Computed values

Compound; Symmetry; Theory; Volume [Å^3/atom]
Hf5MnRh4; P4/mmm; MACE-MPA-0 (machine-learned potential); 17.1
GaSBr; Pmn21; DFT (LDA); 23.6